Calculated properties

nickel silicide NiSi [Pnma], diffusion of interstitial P, at rest P takes a site of Si and pushes that atom out | RPBE on rescaled r2SCAN geometries (remark: not checked against measurements; the lowest interstitial has a host atom off its site, which may take a high barrier to reach; in the undisturbed crystal it would dissolve less, bind to vacancies much more strongly and perhaps move faster; reaching this path from the most stable site may cost more) | [010] migration barrier ΔE<sub>mig</sub> without zero-point vibrational energy (ZPVE): 1.45 eV | energy barrier for [010] diffusion with zero-point vibrational energy from r2SCAN: 1.44 eV